Computed values

| formula | system | functional | remark | result |
|---|---|---|---|---|
| a free-standing (101) film of 3 cation layers cut from tetragonal (P42/nmc) Hf0.5Zr0.5O2 | indexed on a 3.6 × 3.6 × 5.2 Å cell, Hf and Zr in alternate planes, with 4 × (O replaced by 2 F) on each face per 45 Å² cell | r²SCAN+rVV10 | not checked against measurements; it may have no barrier to the lower form; only metastable; the k-mesh can miss a band edge | ionization energy of the surface with the higher vacuum level 10.43 eV; ionization potential (IP) at the face with the lower vacuum level 10.37 eV; electron affinity χ on the side with the higher vacuum level 5.42 eV; χ (surface with lower E_vac) 5.37 eV; computed energy band gap (counting any surface states) 5.01 eV |
| gas-phase reaction Cu(OAc)2 → Cu(OAc) + OAc | - | CCSD(T)//PBE0-D3(BJ) | not checked against measurements; the program warned about an electronic state | bond dissociation energy at 298 K (as an enthalpy) 366.2 kJ mol⁻¹ |